compound; case; functional; remark; result
Rh(CH₂CHCH₂)₃* → Rh(CH₂CHCH₂)₂(CH₂CHCH)* + H* on Rh(111) already carrying 5.7 × 10¹⁴ NH/cm²; 1.57 nm² cell; harmonic transition-state theory on RPBE//rev-vdW-DF2; "the barrier may be too low, as DFT didn't follow the whole path; any barrier to entering the layer is left out; DFT didn't follow the whole path; may be too fast, as any rise to the separated fragments isn't counted"; log10 of the reactive sticking coefficient at 300 °C, neglecting site blocking by the layer -25.1
reaction Ru(Me-amd)2(CO)2* → Ru(CH3NC(CH3)NCH2)(Me-amd)(CO)2* + H* on Ru(0001) precovered with 10.1 H per nm²; 1.59 nm² cell, Me-amd: N,N'-dimethylacetamidinate; harmonic transition-state theory on RPBE//rev-vdW-DF2; "the search may have missed a lower arrangement of the layer; any barrier to entering the layer is left out; may be too fast, as any rise to the separated fragments isn't counted"; log10 of the reactive sticking coefficient at 300 °C, neglecting site blocking by the layer -23.8
the reaction Mo(PhEt)2* → Mo(cyclo[C(CHCH3)CHCHCHCHCH])(PhEt)* + H* on Mo(110) precovered with 4.6 O per nm²; 1.75 nm² cell, PhEt: ethylbenzene; harmonic transition-state theory on r2SCAN+rVV10//rev-vdW-DF2; "the same calculation in rev-vdW-DF2 missed its lab check on clean surfaces' barriers; any barrier to entering the layer is left out; may be too fast, as any rise to the separated fragments isn't counted"; log10 of the reactive sticking coefficient at 300 °C, neglecting site blocking by the layer 0.0
reaction Ir(MeCp)(chd)* → Ir(chd)* + (MeCp)* on Ir(111) precovered with 3.7 NH per nm²; 1.61 nm² cell, chd: 1,3-cyclohexadiene; harmonic transition-state theory on rev-vdW-DF2; "this method missed its lab check on clean surfaces' barriers; the search may have missed a lower arrangement of the layer; any barrier to entering the layer is left out; DFT didn't follow the whole path; may be too fast, as any rise to the separated fragments isn't counted"; log10 of the reactive sticking coefficient at 300 °C, neglecting site blocking by the layer -5.7
reaction Cu(acac)2* → Cu(acac)* + acac* on Al-terminated θ-CuAl2(001) precovered with 21.9 Cu per nm²; 1.83 nm² cell, acac: acetylacetonate; harmonic transition-state theory on optB88-vdW//rev-vdW-DF2; "the same calculation in rev-vdW-DF2 missed its lab check on clean surfaces' barriers; the barrier may be far too high, as the path may not begin at the reactant's lowest pose; the surface itself rearranges; counts from the reactant's rearranged layer; the layer is metastable; may be too fast, as any rise to the separated fragments isn't counted"; log10 of the probability of reaction per surface impingement from the gas at 300 °C 0.0